Computed values

double perovskite Ba2CoWO6, N atom occupying an O lattice site (N_{O}), 8.33% N substitution
functional: DFT (PBEsol)
lattice constant a: 7.995 Å
mean distance from the doped site to its 2 nearest neighbours: 1.868 Å
change in volume per atom: -0.990 %

Ti2VSi3 (Amm2), (010) surface, 7.5 Å film
functional: HSE06 hybrid DFT
remark: doubtful: it includes the strain energy of another functional's geometry
surface energy: 2.2 J/m2

Sr2GaNbO6 (strontium gallium niobium oxide) (No. 87)
functional: DFT (PBEsol)
remark: without LO-TO splitting
highest zone-center phonon: 817 cm-1

intermetallic FeCo3 (No. 164)
functional: SevenNet-l3i5 (machine-learned potential)
elastic constant C44: 89.58 GPa
Poisson's ratio (Hill average): 0.276
longitudinal speed of sound in a polycrystal: 5.986 km/s
transverse speed of sound in a polycrystal: 3.331 km/s
elastic Debye temperature: 505.5 K

intermetallic Ca3MgAg2 (No. 123), neutral Mg vacancy defect (Vac_{Mg}), calculated in a cell of 24 atoms
functional: HSE06 hybrid DFT
density of states within about 0.4 eV of the Fermi level: 0.581 states/eV per atom

CdI2-type SiS2 (P-3m1), sheet, 3 layers
functional: r²SCAN+D3(BJ)
remark: doubtful: two programs disagree under rVV10
hole mass (harmonic mean over directions): 0.341 m_e

PtPd4Cu4 (I4/mmm), (100) surface, 8.0 Å film
functional: DFT (PBEsol)
theoretical band gap: 0.0 eV

Tl2Cu2ZrS4 (thallium copper zirconium sulfide) (No. 2), Sb atom occupying a S lattice site (Sb_{S}) (3-fold site), 1-in-12 replacement
functional: r2SCAN meta-GGA
substitution energy: 2.7 eV